First-principles data

According to HSE, V_N defect in the interface region of Si₄O₅N₂ on Si(001) (3.0 Å deep in the a-Si₄O₅N₂ layer measured from interface 2, bonded to 3 Si) (remark: one site in one model; the defect moves or rebonds away from this site; its rebonding leaves an atom further out short of a bond; this method missed its lab check) has a (+1/0) charge transition level above the Si VBM of 0.57 eV, an Ec − E(+1/0), Si of 0.56 eV, an Et − Ev (+1/0), a-Si₄O₅N₂ of 2.88 eV, a trap depth below the conduction band of amorphous Si₄O₅N₂, +1/0 transition of 3.13 eV, a (0/-1) charge transition level above the Si VBM of 0.60 eV and an Ec − E(0/-1), Si of 0.52 eV.